Computed values

* magnesium silver aluminum telluride Mg2AgAlTe4 (space group I-42m, tetragonal), -1.5% biaxial strain in the (100) plane: r2SCAN+rVV10 hole conductivity effective mass (directional harmonic mean) 0.468 m_0, E_strain 1.999 meV atom⁻¹, mean biaxial stress (tension positive) -0.671 GPa